Within LDA, KNaZn$_{2}$P$_{2}$ (P4mm) is found to have a volume of 19.7 Å³/atom. Within PBEsol, Mn$_{5}$Ni (P$\bar{6}$2m) (remark: without LO-TO splitting) is found to have a highest zone-center phonon of 303 cm-1. Within BEEF-vdW, MgTiIrRh (F$\bar{4}$3m) is found to have a lowest optical phonon at the zone centre (negative if imaginary) of 172.6 cm⁻¹. Within r2SCAN, silver zinc tin sulfide (Pc) ((001) in-plane biaxial strain of -0.75%) is found to have a volume of 22.9 Å³/atom. Al$_{6}$TeO$_{12}$ (R$\bar{3}$) was studied in PBEsol, where its density equals 4.603 g/cm³, its mean distance to the nearest neighbour equals 1.877 Å, its lattice constant a equals 8.641 Å, its lattice constant c equals 8.058 Å and its mean distance from the Al site to its 7 nearest neighbours equals 2.060 Å. Within r2SCAN, Sc$_{2}$MnNiAu$_{8}$ (I4/mmm) is found to have a magnetic moment of 0.40 μB/atom. Cs$_{2}$LiIrBr$_{6}$ (P$\bar{3}$m1) was studied in rev-vdW-DF2, where its formation energy equals -1.44 eV/atom. Within PBEsol, Mn3Ge (I4/mmm) (remark: not the ground state) is found to have a density of states within about 0.2 eV of the Fermi level of 0.748 states/eV per atom, a mean Fermi velocity of 2.629 10⁵ m/s, a spin polarisation near the Fermi level of -9.73 % and a largest spin moment on one atom of 1.768 μB. In experiments on Mn3Ge (I4/mmm), the ordered moment is 3.3 μB (D0_22, for Mn, 298 K, composition Mn3.4Ge, site I, alternative solution).